Calculated properties

formula, symmetry, case, method, remark, result
clean Mo(110), -, "band of the in-plane vibration of H bonded to three Mo (mixed with the up-and-down vibration of H bonded to three Mo; the higher in wavenumber of 2 such; one mode per cell) at the reacting site after the step H2O → OH* + H* (H2O dissociates at a bond to H), lateral cell size 1.1 nm²", rev-vdW-DF2, not checked against measurements; the product may have lower forms, I_IR per cell (E ⊥ surface) 0.2 km/mol
monoclinic hafnium(IV) oxide, P21/c, "complex formed by carbon on the oxygen site and scandium on the hafnium site, charge +2, spin 1/2, on the O site with 3 Hf at a mean 2.08 Å, about C1 symmetry, nucleus: Hf with 6 O at 2.07 to 2.20 Å and 1 C at 2.29 Å, 2.29 Å from the atom with the most spin", HSE, -, net unpaired spin inside the atomic Voronoi polyhedron 0.100 electrons; l = 0 projected spin population in the atom's PAW sphere 0.001 electrons; p contribution to the site's PAW-sphere spin magnetisation 0.006 electrons; d-orbital spin population in the atom's PAW sphere 0.085 electrons
a (110) superlattice of perovskite BaTiO3 and BaSnO3, -, "2 and 2 cation planes in turn, stress-free, space group Pma2, pseudocubic axes a ≤ b", PBEsol on r2SCAN+rVV10 geometries, not checked against measurements, mean Born dynamical charge of barium in the a direction 2.76 e; ⟨Z*_bb⟩ of Ba 2.76 e; average c-axis Born charge of barium 2.82 e; mean Born dynamical charge of titanium in the a direction 6.18 e; ⟨Z*_bb⟩ of Ti 6.18 e; average c-axis Born charge of titanium 5.32 e
reaction Cu(P(CH3)3)(acac)* → Cu(P(CH3)3)* + acac* on Al-terminated θ-CuAl2(001) precovered with 15.9 Al per nm², -, "1.83 nm² cell, acac: acetylacetonate", optB88-vdW//rev-vdW-DF2, the same calculation in rev-vdW-DF2 missed its lab check on clean surfaces' barriers; the saddle has no imaginary mode on a rigid slab, E_TS − E(gas-phase reactant) -2.95 eV
gold dialuminide (AuAl2), Fm-3m, "unsupported 0.35-nm-thick nanosheet with (111) faces, made, [1-21] transport at 300 K, 3 atomic layers, two Al-terminated surfaces with an as-cut outer Al–Au interlayer distance of 0.87 Å", r²SCAN, not checked against measurements, Sharvin conductance per unit width with E_F shifted by -0.2 eV 4.50 G₀/nm; Sharvin conductance per unit width with E_F shifted by -0.1 eV 4.48 G₀/nm; Sharvin conductance per unit width with E_F shifted by +0.1 eV 4.30 G₀/nm; Sharvin conductance per unit width with E_F shifted by +0.2 eV 3.79 G₀/nm
"hydroxylated α-cristobalite SiO2(101) (single silanols, 4.9 OH/nm²)", -, "reaction O-Sn(NMe2)3* + H2 → O-SnH(NMe2)2* + HNMe2 (co-reactant's ligand exchange; following O-H* + Sn(NMe2)4 → O-Sn(NMe2)3* + HNMe2; the grafted Sn is bonded to one O of the surface), periodic cell with a 1.63 nm² cross section", transition-state theory on r2SCAN+rVV10, this method missed its lab check on barriers, "log_10 r for barrier crossing from the gas phase (r in s⁻¹ per unoccupied site, p = 1 Torr, T = 100 °C) -5.3; log_10 r for barrier crossing from the gas phase (r in s⁻¹ per unoccupied site, p = 1 Torr, T = 200 °C) -3.4; log_10 r for barrier crossing from the gas phase (r in s⁻¹ per unoccupied site, p = 1 Torr, T = 300 °C) -2.1; log_10 r for barrier crossing from the gas phase (r in s⁻¹ per unoccupied site, p = 1 Torr, T = 400 °C) -1.3"
amorphous In-Zn oxide (In:Zn = 1:1), -, "Zn atom (bonded to 3 O; to 4 O without the defect; 2.35 Å from the defect) at an O vacancy (charge 0; the missing O was bonded to 1 In and 3 Zn; nearest metals In at 1.9 Å, Zn at 2.0 Å, Zn at 2.3 Å, Zn at 2.4 Å and In at 2.9 Å)", HSE06 on r2SCAN geometries, such values missed their lab check; a learned potential made the glass; it may ionize in a larger cell, nuclear quadrupole coupling constant C_Q of ⁶⁷Zn 46.4 MHz
"Si-doped t-Hf0.25Zr0.75O2 (P42/nmc, 3.12% Si on cation sites)", -, "fully relaxed Zr24Hf7SiO64 supercell, one special quasi-random structure", r2SCAN+rVV10, -, volume per cation site 33.30 Å³
h-BN, P63/mmc, "C on B's site next to a vacancy of B, at the measured lattice, charge -1, spin 1/2, about Cs symmetry, nucleus: B with 3 N at 1.39 to 1.50 Å, 1.39 Å from the atom with the most spin", HSE, -, C_Q(¹¹B) 3.25 MHz; EFG asymmetry parameter η 0.49; net unpaired spin inside the atomic Voronoi polyhedron 0.009 electrons; l = 0 projected spin population in the atom's PAW sphere 0.001 electrons; p contribution to the site's PAW-sphere spin magnetisation 0.002 electrons
the first transition state in the aqueous cleavage of the Si-Si bond of SiH2F-SiH3 (a cluster model of silicon) by water (helped by NH3), -, "3 further explicit waters, etchant at 1 mol/L, associative path; at this point: Si-O forms and 2 H transfers", ωB97M-V/SMD//B3LYP-D4, -, Si-Si Wiberg bond order (bond to the leaving group) 0.95; IAO partial charge of the central Si 0.91 e; IAO atomic charge on the departing Si atom 0.31 e; Wiberg bond index of the forming Si–O bond 0.39
"clean NiSi(010) (Pnma setting, b the shortest axis)", -, "Sn atom (in C6H18N3Sn; bonded to 3 N, and to Ni of the surface) of reacted Sn(NMe2)4 (split into C6H18N3Sn (on Ni and Si) and C2H6N (on Si)), coverage = 0.44/nm2", r2SCAN ΔSCF on r2SCAN+rVV10 geometries, "not checked against measurements; the thin slab distorts; the surface is metastable, as it has a lower form; other products may be lower", "core-level Sn 3d5/2 binding-energy shift (relative to Sn bonded to 4 N in gaseous Sn(NMe2)4, after adding the adsorbate-free surface's work function) -0.62 eV; initial-state part of the Sn 3d5/2 shift (relative to Sn bonded to 4 N in gaseous Sn(NMe2)4, after adding the adsorbate-free surface's work function) 1.68 eV; final-state (screening) part of the Sn 3d5/2 shift (relative to Sn bonded to 4 N in gaseous Sn(NMe2)4, after adding the adsorbate-free surface's work function) -2.30 eV"
"amorphous mixed oxide of indium, gallium and zinc in the atomic proportions 1:1:2", -, "O atom (bonded to 2 In and 1 Ga at 1.85 to 2.11 Å), defect-free, melt-quenched sample 7", r²SCAN, such values missed their lab check; a learned potential made the glass, electric quadrupole coupling constant C_Q of the O-17 nucleus 5.29 MHz; EFG asymmetry parameter η 0.41
bare GaN(10-10), -, "reaction TiCl4 → TiCl3* + Cl* (dissociative adsorption), periodic cell with a 0.99 nm² cross section", HSE06-D3(BJ)//r2SCAN+rVV10, -, "calculated energy gap of the unreacted thin slab including surface states 2.82 eV; E_HOMO (slab, vs. vacuum, before reaction) -6.32 eV; E_LUMO − E_vac of the slab before reaction -3.50 eV"
an antiparallel bilayer of MgBr2 in AbC AcB stacking, -, "sites lettered from the bottom, anions in capitals", DFT-LDA, not checked against measurements, vacuum-aligned VBM (upper-side vacuum) -7.419 eV; E_CBM − E_vac (top side) -2.830 eV
surface reaction cyclo[CH2CH2CH2CH2CH2CH2CH2CH2](ads) → cyclo[CH2CH2CH2CH2CH2CH2CH2CH](ads) + H(ads) on Rh(100), -, -, r2SCAN+rVV10//rev-vdW-DF2, not checked against measurements, "reaction energy relative to isolated adsorbed species, without coadsorbate interactions -0.12 eV"
F-43m InSb host with germanium incorporated at 1.56% of the antimony lattice positions (2.3×10²⁰ cm⁻³), -, "uncharged dopants in a regular array, lattice held at its r2SCAN+rVV10 size and shape before doping, -43m symmetry at the dopant", r²SCAN, not checked against measurements, average first-shell distance around germanium 2.626 Å; displacement Δr of Ge relative to the host lattice site 0.00 Å; average bond length of the replaced host atom before doping 2.824 Å
(100) face of TiN with no adsorbed species, -, "one impact of a neutral 35 eV Ar atom, incidence angle 0°, b = 1.08 Å from the topmost N and b = 1.12 Å from Ti 0.2 Å below the top, T_slab = 0 K, depth below the uppermost host atom, negative above", r2SCAN molecular dynamics, "one trajectory, not a mean", ΔE_pot(t = 220.6 fs) 12.68 eV; ΔE_pot(t = 428.4 fs) 7.53 eV
shorted capacitor of wurtzite Al0.67Sc0.33N (0001) on Pt(111) and under Ti(0001), -, "8 cation planes thick, ordered alloy with zigzag chains of the rarer cation, fcc Pt and hcp Ti strained to fit the film, single domain, at the bottom electrode", PBEsol on r2SCAN+rVV10 geometries, the same calculation in r2SCAN+rVV10 missed its lab check; an electrode reconstructed; an interface reacted; includes any change in the interface's bonding, ferroelectric modulation of the electron barrier height (polarisation away from minus towards the electrode) -0.75 eV
GeCl2(CH3)2 + Al(CH3)3 → GeCl(CH3)3 + Al(CH3)2Cl (gas-phase ligand exchange), -, -, PW6B95-D3(BJ)//ωB97X-D3(BJ), not checked against measurements, singlet TS enthalpy relative to isolated reactants (T = 298 K) 48.6 kJ/mol
aqueous [Co(C6H6NO6)(H2O)2]⁻, -, "distorted octahedral, quartet, ligand bound by 1 amine N and 3 carboxyl O; ligand, in any protonation state: nitrilotriacetate", B3LYP-D4/C-PCM with no outer waters, -, min. Co–O bond length (ligand carboxyl O) 2.059 Å; largest distance from Co to a coordinated carboxyl O atom 2.085 Å; Co-N(amino) bond length 2.204 Å; d_min(Co–OH2) 2.126 Å; longest Co–OH2 bond length 2.294 Å
GaN in the NaCl (B1) structure containing 12.5% beryllium and 12.5% silicon on the metal sites, -, "fully relaxed Ga36Be6Si6N48 supercell, one special quasi-random structure", r²SCAN, not checked against measurements, unit-cell parameter a 4.174 Å
"an SnS-type monolayer of PbSnTe2 (Sn and Te above, Pb and Te below)", -, "uniform polarization reversal at fixed lattice, s is the path length over all atoms", r2SCAN+rVV10, not checked against measurements, polar displacement of the metal atoms along the armchair direction at s = 0.36 Å -0.10 Å; polar displacement of the metal atoms along the armchair direction at s = 0.41 Å -0.13 Å; polar displacement of the metal atoms along the armchair direction at s = 0.46 Å -0.15 Å
dissociation of adsorbed MoBr4 into MoBr3* and Br* on Si-terminated MoSi2(112) (tetragonal phase) bearing 6.5 CH3 per nm², -, simulation cell of 1.24 nm² in the surface plane, harmonic transition-state theory on rev-vdW-DF2, "this method missed its lab check on clean surfaces' barriers; the layer has a lower arrangement that the search missed; the surface itself rearranges; the layer rearranges into a higher form than its reference, and a lower one may exist; may include a further rebuilding of the surface; may be too fast, as any rise to the separated fragments isn't counted", decadic logarithm of the reactive sticking coefficient at 300 °C in the absence of blocking by the layer -12.8
interstitial H in amorphous In-Sn-Zn oxide (In:Sn:Zn = 1:1:1), -, "150-atom sample no. 3, Fermi level at the conduction band minimum, against ½H2", HSE, a learned potential made the glass; not checked against measurements, "E_f at the most stable site (q = +1) -1.28 eV; minimum formation energy across sites in the -1 charge state, excluding non-hydride configurations at -1 0.99 eV"